First-principles data

transition-state theory on rev-vdW-DF2//r²SCAN+rVV10 run on bare TiN(100), MoCl5 adsorbed on a full inhibitor layer of pentanenitrile (bound by BuCN → C5H8N* + ½ H2; 2.8 per nm²), less one molecule per cell,, 1.78 nm² cell (remark: not checked against measurements; its electronic state is in doubt; with estimated vibrations) finished: Arrhenius desorption activation energy of the intact molecule at 400 °C = 4.73 eV, log10 of the rate coefficient for molecular desorption in s⁻¹ at 250 °C = -26.3, log10 of the rate coefficient for molecular desorption in s⁻¹ at 400 °C = -16.1, log10 of the rate coefficient for molecular desorption in s⁻¹ at 550 °C = -9.7